First-principles data

DFT-r2SCAN predicts that the neutral V_S defect (next to 1 Mo and 2 Zr) in a sheet of Mo1 S6 W1 Zr1 (periodic cell with 27 atoms) has a geometric thickness (center to center of the outermost atoms) of 3.254 Å, a mean outward relaxation of the nearest neighbours around the defect of 0.148 Å and a greatest distance moved by any host atom of 0.294 Å.